Simulation summary

Q: What does HSE06@PBE give for the (110) surface of cadmium zinc telluride Cd2ZnTe3 in Cmc21 (film thickness 8.8 Å)?
A: The theoretical E_gap is 2.50 eV.

Q: What does HSE06@PBE give for elpasolite (dipotassium sodium hexafluoroaluminate)?
A: The theoretical E_gap is 9.49 eV.

Q: What does PBE give for a neutral Al vacancy defect (site 1 of 3) in lutetium aluminum oxide LuAl3O6 in R3 (40-site supercell)?
A: The net spin magnetization integrated over the cell is 3.001 μB and the max. atomic spin moment ms is 0.386 μB.

Q: What does PET-MAD-S 1.6 (machine-learned potential) give for a (11-20)-oriented ordered PbS0.5Se0.5 surface in R3m (film thickness 6.3 Å)?
A: The γ_surf is 0.52 J/m^2.

Q: What does SevenNet-0 (machine-learned potential) give for a neutral Te vacancy defect (next to 3 Ge) in ScGe2SbTe5 in P3m1 (relative to the pure elements, supercell of 36 atoms) (remark: doubtful: it includes the strain energy of another functional's geometry)?
A: The defect formation enthalpy ΔHf is 1.48 eV.

Q: What does B3LYP give for a neutral In vacancy defect in ordered InSb0.25P0.75 in P-43m (32-site supercell) (remark: doubtful)?
A: The net spin magnetization integrated over the cell is 0.000 μB and the max. atomic spin moment ms is 0.000 μB.

Q: What does SevenNet-l3i5 (machine-learned potential) give for N substituting for O (site 4 of 6) in Mg3GaAlO6 in R3m (1 in 24)?
A: The substitution energy E_sub is 4.23 eV.

Q: What does PBE give for ceria in I41/amd?
A: The formation energy is -3.29 eV/atom.
In the lab, CeO2 (Fm-3m) shows a formation enthalpy of -1088.3 kJ/mol.

Q: What does PBE give for a (100) film of silica (≈13 Å thick, O → S substitution at the outermost O sites)?
A: The E_vac − E_VBM is 4.37 eV.

Task: estimate the r2SCAN result for Ru substituting for Co (6-fold site) in Ti4Co7Ge6 in Im-3m (7.14% Ru) (remark: doubtful: the average over energy may be far from the value at the Fermi level itself, and can even change the other way).
Answer: density of states within about 0.4 eV of the Fermi energy 0.462 states/eV per atom

Q: What does GFN1-xTB (tight binding) give for substitutional As on the S site (site 3 of 3) in TiMoS3Se in P3m1 (1 of 12 replaced) (remark: doubtful: it relaxed to a cell whose proportions differ from the given one's by over 8%)?
A: The density of states within about 0.4 eV of the Fermi energy is 0.394 states/eV per atom.

Q: What does PBEsol give for a (001)-oriented orthorhombic nickel germanide surface (film thickness 11.5 Å)?
A: The γ_surf is 1.64 J/m^2.

Q: What does HSE06@PBE give for a neutral O vacancy defect (site 4 of 4) in Ta3NbN4O4 in Cm (36-site supercell)?
A: The theoretical largest energy gap near the Fermi level is 2.173 eV and the theoretical HOMO-LUMO gap is 0.941 eV.

Q: What does PBEsol give for Se substituting for As in Mg2AsH in P4/mmm (1 in 8)?
A: The cell parameter a is 4.211 Å, the cell length c is 3.650 Å, the average bond length at the dopant site (8 nearest neighbors) is 2.855 Å and the change in average atomic volume is 0.606 %.

Task: estimate the mBJ result for a neutral As vacancy defect (site 3 of 3) in AlBAs2 in I212121 (32-site supercell).
Answer: net spin magnetization integrated over the cell 1 μB and max. atomic spin moment ms 0.172 μB

Task: estimate the PBE result for a (001)-oriented MnP-type platinum silicide surface (film thickness 14.8 Å).
Answer: density of states within about 0.2 eV of the Fermi energy 0.342 states/eV per atom